Calculated properties

Compound & System & Theory & Remark & Binding energy (positive if bound) relative to 2 separate atoms of interstitial H 4.9 Å into the amorphous In2O3 (Fermi level at the VBM of amorphous In2O3) [eV] & Binding energy (positive if bound) relative to 2 separate atoms of interstitial H 4.9 Å into the amorphous In2O3 (Fermi level at mid-gap of amorphous In2O3) [eV] \\
\hline
missing In atom with 2 H atoms added, near the boundary of amorphous HfO2 on amorphous In2O3 & d_int = 0.8 Å (in a-In2O3, from interface #1) & HSE & one site in one model; includes a wider rearrangement of the stack; not checked against measurements & -1.01 & -0.95 \\